{"formula": "monoclinic HfO2", "sg": "P21/c", "case": "As on O's site, on the O site with 3 Hf neighbours at a mean 2.08 Å, net spin 0 μB at charge +7 and 1 μB at charge +6", "xc": "DD-r²SCAN", "remark": "it has rearranged away from the named sites; one charge is never the lowest (negative U); an unsure charge correction; such values missed their lab check", "relaxation energy (charge +7, from the geometry of charge +6) [eV]": 2.36, "relaxation energy (charge +6, from the geometry of charge +7) [eV]": 2.44}
{"formula": "monoclinic (P21/c) Hf₀.₅Zr₀.₅O₂ where La and Al occupy 3.12% and 3.12% of the cation sites and compensating vacancies occupy 1.56% of the O sites", "case": "zero stress, one Hf₁₅Zr₁₅LaAlO₆₃ special quasirandom structure (SQS)", "xc": "DFT (PBEsol)", "remark": "not checked against measurements", "calculated band gap (counting any defect levels) [eV]": 3.46}
{"formula": "gas-phase reaction Ni(MeCp)(allyl) → Ni(allyl) + MeCp", "xc": "a collision-limit estimate on CCSD(T)//PBE0-D3(BJ)", "remark": "not checked against measurements; a large T1 diagnostic", "log10 of an upper bound on the high-pressure rate constant in s⁻¹ (200 °C)": -28.1, "log10 of an upper bound on the high-pressure rate constant in s⁻¹ (300 °C)": -19.7, "log10 of an upper bound on the high-pressure rate constant in s⁻¹ (400 °C)": -13.7}
{"formula": "amorphous indium-gallium oxide (3:1 In:Ga)", "case": "O atom (bonded to 3 In and 1 Ga; 2.98 Å from the defect) at an O vacancy (charge 0; the missing O was bonded to 3 In; nearest metals In at 1.8 Å, In at 2.2 Å, In at 2.3 Å, In at 2.8 Å and Ga at 3.8 Å)", "xc": "LAK on r²SCAN geometries", "remark": "such values missed their lab check; a learned potential made the glass", "quadrupole coupling C_Q of ¹⁷O [MHz]": 2.42}
{"formula": "non-crystalline In–Ga–Zn oxide with [In]:[Ga]:[Zn] = 10:1:1", "case": "O atom (bonded to 4 In; 3.84 Å from the defect) at interstitial H (charge -1; as a hydroxyl; nearest metals In at 2.6 Å, In at 2.6 Å, In at 2.8 Å, In at 2.9 Å and In at 3.0 Å)", "xc": "DFT (r2SCAN)", "remark": "not checked against measurements; a learned potential made the glass; it may ionize in a larger cell; metals trap two of the electrons, and in HSE06 such forms are almost never as stable as charge +1; includes a lasting rearrangement of the glass; without the cell's charged background, about 0.2 eV higher per unit of positive charge; with the core hole its sign may differ", "initial-state O 1s binding-energy shift (relative to its element's mean in the defect-free film) [eV]": 0.70, "initial-state O 1s binding-energy shift (relative to the same atom without the defect) [eV]": 0.25}
{"formula": "aqueous-phase attack of the HF₂⁻ ion that cleaves the Si–N bond of Si(NH₂)₃-NHSi(NH₂)₃ (a cluster representing silicon nitride)", "case": "1 M etchant, 3 more waters treated explicitly, associative channel", "xc": "LC-ωPBE-D3(BJ)/SMD//B3LYP-D4", "remark": "this method missed its lab check; the change with temperature is unreliable; probably overstates the barrier, as another protonated group would leave first; ωB97M-V's Si-N barriers are far below those from measured etch rates", "log10 of the Eyring rate per bond in s⁻¹ (80 °C, 1 mol/L of etchant)": 5.0}
{"formula": "gaseous CoCl2(OH)", "case": "name: dichloro(hydroxo)cobalt", "xc": "ωB97X-D3(BJ)", "Hirshfeld charge on the Co atom [e]": 0.47, "Hirshfeld charge on each Cl atom [e]": -0.18, "Hirshfeld charge on the hydroxo ligand [e]": -0.11, "Hirshfeld spin population on the Co atom": 2.95, "Hirshfeld spin population on each Cl atom": 0.32, "Hirshfeld spin population on the hydroxo ligand": 0.41}
{"formula": "gas-phase ion-pair formation e⁻ + InCl3(py) → InCl2(py)⁺ + Cl⁻ + e⁻", "case": "py: pyridine", "xc": "PBE0-D3(BJ)//ωB97X-D3(BJ)", "remark": "not checked against measurements", "thermochemical threshold energy at 0 K [eV]": 6.89}
{"formula": "gas-phase dissociation HfCl3(acac) → HfCl2(acac) + Cl", "case": "acac: acetylacetonato", "xc": "B2GP-PLYP-D3(BJ)//ωB97X-D3(BJ)", "remark": "not checked against measurements", "bond dissociation energy at 0 K [eV]": 4.41}
{"formula": "Ta(NMe2)5 adsorbed on bare bixbyite Y2O3(111)", "case": "not dissociated, surface concentration 0.52E14 cm-2", "xc": "r²SCAN+rVV10", "remark": "not checked against measurements", "adsorption energy (negative if bound) [eV]": -2.32}
{"formula": "dissociative electron attachment to gas-phase SiF₃(NH₃) yielding F⁻ and SiF₂(NH₃)", "xc": "r²SCAN-D4//ωB97X-D3(BJ)", "remark": "not checked against measurements", "thermochemical threshold energy at 0 K [eV]": 1.27}
{"formula": "dissociative (e,2e) ionization of gas-phase GaH(OH)₂ to OH⁺ and neutral GaH(OH)", "xc": "B2GP-PLYP-D3(BJ)//ωB97X-D3(BJ)", "remark": "not checked against measurements", "thermochemical threshold energy at 0 K [eV]": 17.42}
{"formula": "diamond cubic Si", "sg": "Fd-3m", "case": "B on Si's site next to a vacancy of Si, charge -1, spin 1, about C3v symmetry, nucleus: Si with 4 Si at 2.36 to 2.37 Å, 3.97 Å from the atom with the most spin, mean of 3 alike", "xc": "hybrid DFT (HSE06)", "remark": "the isotropic part lacks core polarization", "isotropic ²⁹Si hyperfine coupling a [MHz]": -10.6, "axial ²⁹Si hyperfine coupling b (A∥ = a + 2b) [MHz]": -1.63}
{"formula": "glassy InGaZnO₄", "case": "reaction Ga-O + H2 → Ga-H + H-O of one molecule with one Ga-O bond, at one 1.86 Å bond picked as typical, with the attacked Ga bonded to 4 O, and the leaving O to 2 Ga, 1 Zn and 1 In at angles of 83°, 98° and 116° to the bond, in the product", "xc": "r²SCAN+rVV10", "remark": "a learned potential made the glass; other bonds change too; reducing the cations instead may be far more favourable; the attacked bond doesn't fully break", "Bader charge of the attacked Ga [e]": 1.65, "Bader charge of the leaving O [e]": -1.32, "Bader charge of the molecule's attacking H [e]": -0.32, "Bader charge of the transferred H [e]": 0.65}
{"formula": "tetragonal perovskite PbTiO₃", "case": "Zn dopant on a Ti site (ZnTi)", "xc": "r²SCAN with HSE06 band edges + a polaron self-interaction correction", "remark": "may be too deep; the host's gap is unsure", "transition level above valence band (-1/-2) [eV]": 0.26, "transition level below conduction band (-1/-2) [eV]": 2.80}
{"formula": "Nb2F5", "sg": "Im-3m", "xc": "rev-vdW-DF2", "remark": "has imaginary modes; open d shells are described poorly without a U", "highest phonon frequency, without LO-TO splitting [cm-1]": 571, "zero-point energy [eV/atom]": 0.054, "vibrational entropy at 298 K per mole of formula units [J/(mol K)]": 156.9}